At the DFT (PBEsol) level, YTi₂Ru₃(110) surface (P4/mmm) (thickness t = 8.8 Å) shows a calculated VBM–CBM gap of 0.0 eV.